Compound; Space group; Method; Result
CaGeTe2; R-3m; r2SCAN+rVV10 shifted to the HSE06 gap; "refractive index at 589 nm (across c) 4.73; refractive index at 589 nm (along c) 4.00"
ZrRhAg2; I4/mmm; r2SCAN meta-GGA; "states at the Fermi level per eV per atom of its element (Zr 4d) 0.47; states at the Fermi level per eV per atom of its element (Rh 4d) 0.15; states at the Fermi level per eV per atom of its element (Ag 4d) 0.026"